DFT results

wurtzite gallium mononitride in No. 186, Pb atom occupying a Ga lattice site, charge state -1 | GGA-PBEsol | nearest-neighbor Pb–N distance (3 N atoms) 2.27 Å | Pb–N stretching force constant for the 3 nearest N neighbors 7.6 eV/Å² | 4th shortest Pb–N interatomic distance 2.56 Å | bond-stretching force constant k between Pb and its 4th closest N atom 2.4 eV/Å²
rock-salt magnesium monoxide, Ge atom occupying a Mg lattice site, N↑ − N↓ equivalent to 0 μB at q = +2 and 1 μB at q = +1 | r²SCAN (remark: one charge is never the lowest (negative U); such barriers missed their lab check, and real ones can be far lower) | classical hole trapping barrier from configuration-coordinate potential energy curves, defect charge +1 before capture 0.43 eV